Si₃Ge(112) [diamond structure (110)] covered by Au(110), lattice match 3 was studied in r²SCAN+rVV10 with HSE06 band edges (remark: this method failed a lab check: a barrier's change between two metals on one substrate), where its electron barrier equals 0.606 eV and its hole barrier equals 0.219 eV.
Within r²SCAN+rVV10 with HSE06 band edges, P63/mmc MoSe2(0001) on Cmcm BaPdS2(010) is found to have a valence offset (film less substrate) of -0.384 eV and a conduction offset (film less substrate) of -0.185 eV.
a CdY electrode on a-HfO₂ was studied in r2SCAN (remark: a learned potential made the glass), where its work function of the parted electrode equals 2.97 eV and its unrelaxed work of separation equals 3.27 J/m².
Fd-3m Si(100) on P-3m1 SnS2(0001), fit 2 was studied in r²SCAN+rVV10, where its work of separation equals 2.34 J/m², its shortest distance across equals 2.21 Å and its interface dipole equals -1.09 eV.
Within r²SCAN+rVV10 with HSE06 band edges, SnSe2 on GaSe is found to have an electron barrier from the lower sheet into the upper of -1.67 eV.
Within r²SCAN+rVV10, the TaRu(101)/cubic TaN(100) interface is found to have a work of separation of 4.04 J/m², a shortest distance across of 2.13 Å and a contact potential of 1.46 eV.
the InGaAs (In fraction 0.375)/GaAs heterojunction (substrate: GaAs(001)) was studied in HSE06 + SOC, where its electron barrier from the first layer into the second equals 0.328 eV, its hole barrier from the first layer into the second equals 0.154 eV, its calculated first layer's gap equals 0.823 eV and its calculated second layer's gap equals 1.30 eV.
Within r²SCAN+rVV10, the YCuS₂(100)/KLaS₂(101̄4) interface is found to have a work of separation of 0.441 J/m², a shortest distance across of 2.70 Å and an interface dipole of 1.05 eV.
orthorhombic ZnGeN₂ (space group Pna2₁, orthorhombic) was studied in derived from HSE06 and from an estimate of the branch point (r²SCAN), where its shifted height of the branch point above the valence-band top equals 2.394 eV.
ZnPS3 on InSe was studied in r²SCAN+rVV10, where its binding energy equals 12.4 meV/Å², its spacing equals 3.52 Å and its interface dipole equals -0.0377 eV.
P-62m CaAgP(10-10) on R-3c Al2O3(0001) was studied in r²SCAN+rVV10, where its work of separation equals 1.83 J/m², its shortest distance across equals 2.28 Å and its interface dipole equals 0.0260 eV.
Within r²SCAN+rVV10 with HSE06 band edges, AlP(110) on top of CsBr(110) is found to have a valence offset (film less substrate) of 1.77 eV and a conduction offset (film less substrate) of -1.53 eV.
Within r2SCAN, Hf₄CN₂ (space group C2/m, monoclinic) is found to have a volume of 13.6 Å³/atom.
Within r²SCAN+rVV10 with HSE06 band edges, Zn₂SiO₄(112̄0) on top of ferroelectric orthorhombic ZrO₂(110) is found to have a valence offset (film less substrate) of -0.348 eV and a conduction offset (film less substrate) of -0.998 eV.
the TiSi₂(111) [Fddd]/MgO(100) interface was studied in r²SCAN+rVV10, where its shortest distance across equals 1.81 Å and its interface dipole equals 1.59 eV.
c-BN(110) on top of Rh₂O₃(001) was studied in r²SCAN+rVV10 with HSE06 band edges, where its valence offset (film less substrate) equals -0.569 eV and its conduction offset (film less substrate) equals 2.66 eV.